Computed values

PBE predicts that Cd1 Ti1 [R-3m, rhombohedral] (remark: doubtful: it includes the strain energy of another functional's geometry) has an enthalpy of formation of 0.11 eV atom⁻¹. PET-MAD-S 1.6 (machine-learned potential) predicts that ThCu2Si2 [P4/nmm] has an enthalpy of formation of -0.54 eV atom⁻¹. PET-OMAD-S (machine-learned potential) predicts that Pb1 S2 Ta1 [P6_3/mmc, hexagonal] has an enthalpy of formation of -0.95 eV atom⁻¹. PBE gives Bi1 N2 P1 Sr6 [Fm-3m, cubic] an enthalpy of formation of -0.82 eV atom⁻¹.